Computed values

At the r2SCAN level, an O atom (bonded to 3 In and 1 Ga; 3.48 Å from the defect) at an O vacancy holding one H (charge -1; as H on metal; the missing O was bonded to 1 In, 1 Ga and 2 Zn; nearest metals Zn at 1.9 Å, Zn at 2.1 Å, In at 2.7 Å, Ga at 2.7 Å and Zn at 3.1 Å) in InGaZnO4 in the amorphous phase (remark: not checked against measurements; a learned potential made the glass; metals trap two of the electrons, and in HSE06 such forms are almost never as stable as charge +1; without the cell's charged background, about 0.2 eV higher per unit of positive charge; with the core hole its sign may differ) shows an initial-state O 1s binding energy relative to the average for oxygen in the defect-free film of 0.16 eV and an initial-state ΔBE(O 1s) vs. the same atom without the defect of 0.04 eV.
At the r2SCAN level, an O atom (neighbours Ga at 1.90 Å (which has 6 O), Zn at 1.96 Å (5 O), In at 2.02 Å (5 O); 3.18 Å from the defect) at an O vacancy (charge +2; the missing O was bonded to 3 In and 1 Zn; nearest metals In at 2.4 Å, In at 2.6 Å, Zn at 2.6 Å, In at 2.7 Å and In at 3.3 Å) in amorphous In-Ga-Zn oxide (In:Ga:Zn = 4:1:1) (remark: not checked against measurements; a learned potential made the glass; without the cell's charged background, about 0.2 eV higher per unit of positive charge; with the core hole its sign may differ) shows an initial-state O 1s binding energy relative to the average for oxygen in the defect-free film of -0.37 eV and an initial-state ΔBE(O 1s) vs. the same atom without the defect of -0.65 eV.
At the r2SCAN level, an O atom (bonded to 2 In and 2 Zn; 2.90 Å from the defect) at an O vacancy (charge 0; the missing O was bonded to 1 In and 3 Zn; nearest metals Zn at 1.7 Å, Zn at 1.8 Å, In at 2.0 Å, Zn at 2.4 Å and In at 3.3 Å) in amorphous In-Zn-O with In:Zn = 1:3 (remark: not checked against measurements; a learned potential made the glass; with the core hole its sign may differ) shows an initial-state O 1s binding energy relative to the average for oxygen in the defect-free film of 0.06 eV and an initial-state ΔBE(O 1s) vs. the same atom without the defect of 0.02 eV.
According to r2SCAN, an O atom (bonded to 3 Ga; 2.88 Å from the defect) at an O vacancy (charge 0; the missing O was bonded to 2 Ga and 1 Zn; nearest metals Zn at 1.6 Å, Ga at 1.6 Å, Ga at 1.6 Å, Ga at 3.1 Å and Ga at 3.3 Å) in amorphous In-Ga-Zn-O (In:Ga:Zn = 1:2:1) (remark: not checked against measurements; a learned potential made the glass; with the core hole its sign may differ) has an initial-state O 1s binding energy relative to the average for oxygen in the defect-free film of 0.69 eV and an initial-state ΔBE(O 1s) vs. the same atom without the defect of -0.13 eV.
At the r2SCAN level, an O atom (bonded to 2 In and 1 Zn; 3.16 Å from the defect) at interstitial H (charge +1; as a hydroxyl; nearest metals Zn at 2.4 Å, In at 2.5 Å, Zn at 2.6 Å, In at 2.6 Å and In at 2.7 Å) in amorphous In-Zn oxide (In:Zn = 1:1) (remark: not checked against measurements; a learned potential made the glass; without the cell's charged background, about 0.2 eV higher per unit of positive charge; with the core hole its sign may differ) shows an initial-state O 1s binding energy relative to the average for oxygen in the defect-free film of -0.53 eV and an initial-state ΔBE(O 1s) vs. the same atom without the defect of 0.00 eV.
At the r2SCAN level, an O atom (bonded to 4 In; 3.45 Å from the defect) at an O vacancy (charge 0; the missing O was bonded to 3 In; nearest metals In at 1.8 Å, In at 1.8 Å, In at 2.5 Å, In at 3.4 Å and In at 3.7 Å) in In2O3 in the amorphous phase (remark: not checked against measurements; a learned potential made the glass; with the core hole its sign may differ) shows an initial-state O 1s binding energy relative to the average for oxygen in the defect-free film of 0.49 eV and an initial-state ΔBE(O 1s) vs. the same atom without the defect of 0.24 eV.
At the r2SCAN level, an O atom (bonded to 2 In and 1 Ga; 3.79 Å from the defect) at an O vacancy holding one H (charge +1; as H on metal; the missing O was bonded to 4 In; nearest metals In at 2.0 Å, In at 2.3 Å, In at 2.5 Å, In at 2.7 Å and In at 3.6 Å) in amorphous In-Ga-Zn-O (In:Ga:Zn = 2:1:1) (remark: not checked against measurements; a learned potential made the glass; without the cell's charged background, about 0.2 eV higher per unit of positive charge; with the core hole its sign may differ) shows an initial-state O 1s binding energy relative to the average for oxygen in the defect-free film of -0.02 eV and an initial-state ΔBE(O 1s) vs. the same atom without the defect of 0.29 eV.
At the r2SCAN level, an O atom (bonded to 2 In and 1 Ga; 2.86 Å from the defect) at an O vacancy (charge +2; the missing O was bonded to 1 In and 2 Ga; nearest metals Ga at 2.1 Å, In at 2.3 Å, Ga at 2.8 Å, In at 3.4 Å and Ga at 3.4 Å) in amorphous In-Ga-O with In:Ga = 3:1 (remark: not checked against measurements; a learned potential made the glass; includes a lasting rearrangement of the glass; without the cell's charged background, about 0.2 eV higher per unit of positive charge; with the core hole its sign may differ) shows an initial-state O 1s binding energy relative to the average for oxygen in the defect-free film of -0.02 eV and an initial-state ΔBE(O 1s) vs. the same atom without the defect of 0.24 eV.
At the r2SCAN level, an O atom (of a hydroxyl; neighbours In at 2.17 Å (which has 6 O), In at 2.29 Å (7 O), In at 2.31 Å (5 O); H at 0.979 Å; 0.98 Å from the defect) at interstitial H (charge -1; as a hydroxyl; nearest metals In at 2.4 Å, Ga at 2.5 Å, In at 2.5 Å, In at 2.7 Å and Ga at 3.0 Å) in amorphous In-Ga-O with In:Ga = 1:1 (remark: not checked against measurements; a learned potential made the glass; metals trap two of the electrons, and in HSE06 such forms are almost never as stable as charge +1; includes a lasting rearrangement of the glass; without the cell's charged background, about 0.2 eV higher per unit of positive charge; with the core hole its sign may differ) shows an initial-state O 1s binding energy relative to the average for oxygen in the defect-free film of -0.11 eV and an initial-state ΔBE(O 1s) vs. the same atom without the defect of 0.14 eV.
According to r2SCAN, an O atom (bonded to 2 In, 1 Ga and 1 Zn; 3.22 Å from the defect) at interstitial H (charge -1; as H on metal; nearest metals Zn at 1.7 Å, In at 2.0 Å, In at 3.0 Å, Zn at 3.1 Å and In at 3.5 Å) in amorphous In-Ga-Zn-O (In:Ga:Zn = 5:1:3) (remark: not checked against measurements; a learned potential made the glass; usually not the lowest form at this charge; without the cell's charged background, about 0.2 eV higher per unit of positive charge; with the core hole its sign may differ) has an initial-state O 1s binding energy relative to the average for oxygen in the defect-free film of 0.58 eV and an initial-state ΔBE(O 1s) vs. the same atom without the defect of -0.05 eV.
According to r2SCAN, an O atom (bonded to 1 In and 3 Zn; 2.73 Å from the defect) at an O vacancy holding two H (charge 0; as two H on metals; the missing O was bonded to 2 In and 2 Zn; nearest metals In at 2.1 Å, Zn at 2.2 Å, Zn at 2.3 Å, In at 2.3 Å and Zn at 3.3 Å) in amorphous In-Zn-O with In:Zn = 2:1 (remark: not checked against measurements; a learned potential made the glass; with the core hole its sign may differ) has an initial-state O 1s binding energy relative to the average for oxygen in the defect-free film of 0.04 eV and an initial-state ΔBE(O 1s) vs. the same atom without the defect of 0.28 eV.
At the r2SCAN level, an O atom (bonded to 2 Ga and 1 Zn; 2.76 Å from the defect) (the higher in shift of 2 such) at an O vacancy (charge 0; the missing O was bonded to 2 Ga and 2 Zn; nearest metals Ga at 1.4 Å, Ga at 1.6 Å, Zn at 2.1 Å, Zn at 2.6 Å and Ga at 3.4 Å) in amorphous Ga-Zn-O with Ga:Zn = 2:1 (remark: not checked against measurements; a learned potential made the glass; with the core hole its sign may differ) shows an initial-state O 1s binding energy relative to the average for oxygen in the defect-free film of -0.13 eV and an initial-state ΔBE(O 1s) vs. the same atom without the defect of -0.21 eV.
At the r2SCAN level, an O atom (bonded to 4 In; 2.68 Å from the defect) at an O vacancy (charge +2; the missing O was bonded to 4 In; nearest metals In at 2.3 Å, In at 2.4 Å, In at 2.4 Å, In at 2.8 Å and In at 3.4 Å) in amorphous In-Ga-Zn-O (In:Ga:Zn = 10:1:1) (remark: not checked against measurements; a learned potential made the glass; without the cell's charged background, about 0.2 eV higher per unit of positive charge; with the core hole its sign may differ) shows an initial-state O 1s binding energy relative to the average for oxygen in the defect-free film of 0.43 eV and an initial-state ΔBE(O 1s) vs. the same atom without the defect of 0.43 eV.
According to r2SCAN, an O atom (bonded to 3 In and 1 Zn; 3.42 Å from the defect) at an O vacancy (charge 0; the missing O was bonded to 2 In, 1 Ga and 1 Zn; nearest metals In at 1.5 Å, In at 1.7 Å, Ga at 2.3 Å, Zn at 2.9 Å and Ga at 3.4 Å) in amorphous In-Ga-Zn-O (In:Ga:Zn = 3:1:2) (remark: not checked against measurements; a learned potential made the glass; includes a lasting rearrangement of the glass; with the core hole its sign may differ) has an initial-state O 1s binding energy relative to the average for oxygen in the defect-free film of -0.16 eV and an initial-state ΔBE(O 1s) vs. the same atom without the defect of -0.04 eV.
According to r2SCAN, an O atom (bonded to 2 In, 1 Ga and 1 Zn; 3.03 Å from the defect) at interstitial H (charge -1; as H on metal; nearest metals In at 1.8 Å, Ga at 2.3 Å, Ga at 2.7 Å, Zn at 2.8 Å and Zn at 3.0 Å) in amorphous In-Ga-Zn-O (In:Ga:Zn = 4:2:3) (remark: not checked against measurements; a learned potential made the glass; usually not the lowest form at this charge; without the cell's charged background, about 0.2 eV higher per unit of positive charge; with the core hole its sign may differ) has an initial-state O 1s binding energy relative to the average for oxygen in the defect-free film of 0.05 eV and an initial-state ΔBE(O 1s) vs. the same atom without the defect of 0.06 eV.
At the r2SCAN level, an O atom (bonded to 2 Ga and 2 Zn; 3.49 Å from the defect) at interstitial H (charge +1; as a hydroxyl; nearest metals Zn at 2.3 Å, Ga at 2.4 Å, Ga at 2.8 Å, Zn at 3.0 Å and Zn at 3.1 Å) in amorphous Ga-Zn-O with Ga:Zn = 1:2 (remark: not checked against measurements; a learned potential made the glass; includes a lasting rearrangement of the glass; without the cell's charged background, about 0.2 eV higher per unit of positive charge; with the core hole its sign may differ) shows an initial-state O 1s binding energy relative to the average for oxygen in the defect-free film of 0.76 eV and an initial-state ΔBE(O 1s) vs. the same atom without the defect of -0.14 eV.
At the r2SCAN level, an O atom (bonded to 2 Ga and 1 Zn; 2.58 Å from the defect) at an O vacancy (charge 0; the missing O was bonded to 2 In, 1 Ga and 1 Zn; nearest metals In at 1.8 Å, In at 1.9 Å, Ga at 2.2 Å, Zn at 2.5 Å and Ga at 3.6 Å) in amorphous In-Ga-Zn-O (In:Ga:Zn = 1:3:2) (remark: not checked against measurements; a learned potential made the glass; with the core hole its sign may differ) shows an initial-state O 1s binding energy relative to the average for oxygen in the defect-free film of 0.09 eV and an initial-state ΔBE(O 1s) vs. the same atom without the defect of 0.41 eV.
According to r2SCAN, an O atom (bonded to 1 In, 2 Ga and 1 Zn; 2.50 Å from the defect) at an O vacancy holding two H (charge 0; as two H on metals; the missing O was bonded to 2 In and 1 Zn; nearest metals In at 2.0 Å, Zn at 2.3 Å, In at 2.4 Å, Ga at 2.8 Å and Ga at 3.4 Å) in amorphous In-Ga-Zn-O (In:Ga:Zn = 3:2:1) (remark: not checked against measurements; a learned potential made the glass; with the core hole its sign may differ) has an initial-state O 1s binding energy relative to the average for oxygen in the defect-free film of 0.63 eV and an initial-state ΔBE(O 1s) vs. the same atom without the defect of 0.02 eV.
At the r2SCAN level, an O atom (bonded to 1 In and 2 Ga; 3.65 Å from the defect) at interstitial H (charge -1; as H on metal; nearest metals Ga at 1.8 Å, In at 2.0 Å, Ga at 2.8 Å, Ga at 3.0 Å and Ga at 3.2 Å) in amorphous In-Ga-Zn-O (In:Ga:Zn = 2:3:1) (remark: not checked against measurements; a learned potential made the glass; usually not the lowest form at this charge; without the cell's charged background, about 0.2 eV higher per unit of positive charge; with the core hole its sign may differ) shows an initial-state O 1s binding energy relative to the average for oxygen in the defect-free film of -0.23 eV and an initial-state ΔBE(O 1s) vs. the same atom without the defect of -0.40 eV.
At the r2SCAN level, an O atom (bonded to 1 In, 1 Ga and 1 Zn; 3.31 Å from the defect) at interstitial H (charge -1; as H on metal; nearest metals Zn at 1.7 Å, In at 1.9 Å, Zn at 3.2 Å, Ga at 3.3 Å and Ga at 3.3 Å) in amorphous In-Ga-Zn oxide (In:Ga:Zn = 1:1:2) (remark: not checked against measurements; a learned potential made the glass; usually not the lowest form at this charge; without the cell's charged background, about 0.2 eV higher per unit of positive charge; with the core hole its sign may differ) shows an initial-state O 1s binding energy relative to the average for oxygen in the defect-free film of 0.07 eV and an initial-state ΔBE(O 1s) vs. the same atom without the defect of 0.02 eV.
At the r2SCAN level, an O atom (bonded to 1 In and 2 Ga; 3.51 Å from the defect) at interstitial H (charge -1; as a hydroxyl; nearest metals Ga at 2.5 Å, In at 2.6 Å, Ga at 2.7 Å, Ga at 3.0 Å and Ga at 3.1 Å) in amorphous In-Ga-O with In:Ga = 1:5 (remark: not checked against measurements; a learned potential made the glass; metals trap two of the electrons, and in HSE06 such forms are almost never as stable as charge +1; without the cell's charged background, about 0.2 eV higher per unit of positive charge; with the core hole its sign may differ) shows an initial-state O 1s binding energy relative to the average for oxygen in the defect-free film of -0.40 eV and an initial-state ΔBE(O 1s) vs. the same atom without the defect of -0.15 eV.
At the r2SCAN level, an O atom (bonded to 3 Ga; 2.49 Å from the defect) at an O vacancy holding one H (charge +1; as H on metal; the missing O was bonded to 4 Ga; nearest metals Ga at 1.8 Å, Ga at 2.0 Å, Ga at 2.2 Å, Ga at 2.2 Å and Ga at 3.3 Å) in amorphous In-Ga-O with In:Ga = 1:2 (remark: not checked against measurements; a learned potential made the glass; without the cell's charged background, about 0.2 eV higher per unit of positive charge; with the core hole its sign may differ) shows an initial-state O 1s binding energy relative to the average for oxygen in the defect-free film of -0.15 eV and an initial-state ΔBE(O 1s) vs. the same atom without the defect of 0.49 eV.
According to r2SCAN, an O atom (bonded to 1 In and 3 Zn; 3.21 Å from the defect) at an O vacancy (charge 0; the missing O was bonded to 1 In, 1 Ga and 2 Zn; nearest metals Ga at 1.7 Å, In at 1.9 Å, Zn at 2.0 Å, Zn at 2.6 Å and Ga at 2.8 Å) in amorphous In-Ga-Zn-O (In:Ga:Zn = 2:1:3) (remark: not checked against measurements; a learned potential made the glass; it may ionize in a larger cell; with the core hole its sign may differ) has an initial-state O 1s binding energy relative to the average for oxygen in the defect-free film of -0.49 eV and an initial-state ΔBE(O 1s) vs. the same atom without the defect of -0.04 eV.
At the r2SCAN level, an O atom (bonded to 3 Ga; 3.46 Å from the defect) at interstitial H (charge -1; as a hydroxyl; nearest metals Ga at 2.4 Å, Ga at 2.6 Å, Ga at 2.7 Å, Ga at 2.8 Å and Ga at 2.9 Å) in Ga2O3 in the amorphous phase (remark: not checked against measurements; a learned potential made the glass; metals trap two of the electrons, and in HSE06 such forms are almost never as stable as charge +1; includes a lasting rearrangement of the glass; without the cell's charged background, about 0.2 eV higher per unit of positive charge; with the core hole its sign may differ) shows an initial-state O 1s binding energy relative to the average for oxygen in the defect-free film of -0.05 eV and an initial-state ΔBE(O 1s) vs. the same atom without the defect of -0.27 eV.